Simulation summary

Formula	Symmetry	Case	Theory	Remark	E$_{vac}$ − E$_{CBM}$ [eV]
yttrium(III) iodide (YI$_3$)	-	neutral missing iodine atom (2-fold site) in a sheet, 32 atoms per supercell	PBEsol	-	3.85
ordered SnS$_{0.2}$Se$_{0.8}$(100) slab	C2/m, No. 12	6.0 Å thin film	MS-PBEl	-	4.06
bismuth diselenide (BiSe$_2$)	C2/m, No. 12	two-dimensional structure, 3 monolayers	rVV10	-	4.28
CaHOAt	C2/m	(010) surface, 10.4 Å film	PBEsol	-	2.37
praseodymium oxytelluride (Pr$_2$O$_2$Te)	I4/mmm, No. 139	(100) surface plane, 4.0 Å thin film	r²SCAN	-	3.08
Bi$_2$Sb$_2$S$_3$Te$_3$	-	two-dimensional structure	HSE12	-	4.81
ZrSnSe4	Pmn21	sheet, 3 layers	HSE06+D3(BJ)	doubtful	5.99
Hg2Zn3S2Te3	Imm2	(010) surface, 6.4 Å film	r²SCAN	-	4.16
Cs$_4$PtO$_4$(100) slab	I4/m, No. 87	8.5 Å thin film	TM	-	1.78
Pd$_3$NiSe$_8$	C2/m, No. 12	two-dimensional structure, 1 layer thick	r2SCAN-L	-	4.84
Ge$_2$Si$_5$(100) slab	C2/m, No. 12	15.7 Å layer with hydrogen surface passivation	HISS	-	3.47
Bi2Se2Te	Immm	(100) surface, 10.6 Å film	rev-vdW-DF2	-	4.72
yttrium(III) oxide (Y$_2$O$_3$)	-	(001) thin film, thickness ≈ 13 Å, Gd substituted for the outermost Y	PBEsol+SOC	-	1.90
Mg2Pb2SnS5	R-3m	(11-20) surface, 3.9 Å film	TASK	-	2.07
RaCd2As2	P-3m1	(11-20) surface, 6.8 Å film	TM	-	3.42
cobalt trichloride (CoCl$_3$)	C2/m, No. 12	two-dimensional structure, 3 monolayers	rVV10	-	5.71